Fe₃Rh₄ in I4/mmm
functional: r2SCAN meta-GGA
unscreened free-electron (Drude) plasma energy: 5.25 eV
unscreened plasma energy (minimum over polarisation directions): 4.32 eV
position of the lowest plasmon resonance: 8.81 eV
−ε′/ε″ (633 nm): 0.31
solar-weighted absorptance of an optically thick sample: 35 %
fraction of daylight transmitted by a 10-nm-thick film: 18 %

Ca₃In₂Ga₃ in Cmcm
functional: r2SCAN meta-GGA
unscreened free-electron (Drude) plasma energy: 2.80 eV
unscreened plasma energy (minimum over polarisation directions): 2.27 eV
position of the lowest plasmon resonance: 12.23 eV
solar-weighted absorptance of an optically thick sample: 42 %
fraction of daylight transmitted by a 10-nm-thick film: 18 %
spectral width of the hyperbolic regime: 0.00 eV

TiVMnFe in P4mm
functional: r2SCAN meta-GGA
unscreened free-electron (Drude) plasma energy: 4.84 eV
unscreened plasma energy (minimum over polarisation directions): 4.66 eV
position of the lowest plasmon resonance: 15.67 eV
solar-weighted absorptance of an optically thick sample: 43 %
fraction of daylight transmitted by a 10-nm-thick film: 23 %
spectral width of the hyperbolic regime: 0.00 eV

YRuB₄ in Pbam
functional: r2SCAN meta-GGA
unscreened free-electron (Drude) plasma energy: 2.76 eV
unscreened plasma energy (minimum over polarisation directions): 2.54 eV
position of the lowest plasmon resonance: 20.58 eV
solar-weighted absorptance of an optically thick sample: 54 %
fraction of daylight transmitted by a 10-nm-thick film: 28 %
spectral width of the hyperbolic regime: 0.00 eV

SrMg₉Ir₂ in I4₁/amd
functional: r2SCAN meta-GGA
unscreened free-electron (Drude) plasma energy: 3.02 eV
unscreened plasma energy (minimum over polarisation directions): 2.88 eV
position of the lowest plasmon resonance: 10.99 eV
−ε′/ε″ (633 nm): 0.54
solar-weighted absorptance of an optically thick sample: 31 %
fraction of daylight transmitted by a 10-nm-thick film: 26 %

PdPt₃Cu₂ in P3̄m1
functional: r2SCAN meta-GGA
unscreened free-electron (Drude) plasma energy: 6.76 eV
unscreened plasma energy (minimum over polarisation directions): 4.38 eV
−ε′/ε″ (633 nm): 0.78
solar-weighted absorptance of an optically thick sample: 26 %
fraction of daylight transmitted by a 10-nm-thick film: 23 %
spectral width of the hyperbolic regime: 0.00 eV

CaLa₂Se₃ in Immm
functional: r²SCAN+rVV10
unscreened free-electron (Drude) plasma energy: 4.16 eV
unscreened plasma energy (minimum over polarisation directions): 3.23 eV
position of the lowest plasmon resonance: 11.17 eV
solar-weighted absorptance of an optically thick sample: 54 %
fraction of daylight transmitted by a 10-nm-thick film: 74 %
spectral width of the hyperbolic regime: 0.00 eV

CaPd₃Ga₅ in Cmcm
functional: r2SCAN meta-GGA
unscreened free-electron (Drude) plasma energy: 4.22 eV
unscreened plasma energy (minimum over polarisation directions): 2.80 eV
position of the lowest plasmon resonance: 13.75 eV
−ε′/ε″ (633 nm): 0.56
solar-weighted absorptance of an optically thick sample: 35 %
fraction of daylight transmitted by a 10-nm-thick film: 30 %

PdIn₄ in P4/mmm
functional: r2SCAN meta-GGA
unscreened free-electron (Drude) plasma energy: 7.33 eV
unscreened plasma energy (minimum over polarisation directions): 7.16 eV
position of the lowest plasmon resonance: 11.36 eV
−ε′/ε″ (633 nm): 1.2
solar-weighted absorptance of an optically thick sample: 21 %
fraction of daylight transmitted by a 10-nm-thick film: 22 %

Fe₆RhPt in P4/mmm
functional: r2SCAN meta-GGA
unscreened free-electron (Drude) plasma energy: 5.48 eV
unscreened plasma energy (minimum over polarisation directions): 5.32 eV
−ε′/ε″ (633 nm): 0.23
solar-weighted absorptance of an optically thick sample: 36 %
fraction of daylight transmitted by a 10-nm-thick film: 24 %
spectral width of the hyperbolic regime: 0.00 eV

SrCu₉Si₂ in I4₁/amd
functional: r2SCAN meta-GGA
unscreened free-electron (Drude) plasma energy: 4.01 eV
unscreened plasma energy (minimum over polarisation directions): 3.86 eV
position of the lowest plasmon resonance: 13.73 eV
−ε′/ε″ (633 nm): 0.80
solar-weighted absorptance of an optically thick sample: 31 %
fraction of daylight transmitted by a 10-nm-thick film: 37 %

Sc₈Ge₃PS₄ in R3̄m
functional: r2SCAN meta-GGA
unscreened free-electron (Drude) plasma energy: 3.10 eV
unscreened plasma energy (minimum over polarisation directions): 3.05 eV
position of the lowest plasmon resonance: 17.93 eV
solar-weighted absorptance of an optically thick sample: 58 %
fraction of daylight transmitted by a 10-nm-thick film: 34 %
spectral width of the hyperbolic regime: 0.00 eV

YNiSi₃ in I4mm
functional: r2SCAN meta-GGA
unscreened free-electron (Drude) plasma energy: 5.08 eV
unscreened plasma energy (minimum over polarisation directions): 3.43 eV
position of the lowest plasmon resonance: 17.31 eV
solar-weighted absorptance of an optically thick sample: 39 %
fraction of daylight transmitted by a 10-nm-thick film: 17 %
spectral width of the hyperbolic regime: 0.00 eV

Sc2AsS in P63/mmc
functional: r2SCAN meta-GGA
unscreened free-electron (Drude) plasma energy: 3.76 eV
unscreened plasma energy (minimum over polarisation directions): 2.72 eV
position of the lowest plasmon resonance: 18.14 eV
solar-weighted absorptance of an optically thick sample: 61 %
fraction of daylight transmitted by a 10-nm-thick film: 53 %
spectral width of the hyperbolic regime: 0.20 eV

Sc3GaN in Pm-3m
functional: r2SCAN meta-GGA
unscreened free-electron (Drude) plasma energy: 3.10 eV
position of the lowest plasmon resonance: 0.69 eV
interband transition threshold: 1.10 eV
spectral width of the transmission window above the plasmon: 0.41 eV
solar-weighted absorptance of an optically thick sample: 52 %
fraction of daylight transmitted by a 10-nm-thick film: 24 %

La4Co3Al16 in P4/mmm
functional: r2SCAN meta-GGA
unscreened free-electron (Drude) plasma energy: 2.46 eV
unscreened plasma energy (minimum over polarisation directions): 1.23 eV
position of the lowest plasmon resonance: 14.66 eV
solar-weighted absorptance of an optically thick sample: 43 %
fraction of daylight transmitted by a 10-nm-thick film: 17 %
spectral width of the hyperbolic regime: 0.00 eV